Ni-doped antipolar orthorhombic Pbca ZrO2 with 3.12% Ni on the cation sites and 1.56% charge-compensating O vacancies on the O sites (zero external stress, random alloy modelled by one Zr31NiO63 SQS) was studied in r2SCAN+rVV10, where its effective CN of Ni equals 5.1, its average length of bonds to Ni equals 2.079 Å, its effective CN of Zr equals 6.8, its average length of bonds to Zr equals 2.146 Å, its effective CN of O equals 3.4 and its average length of bonds to O equals 2.143 Å.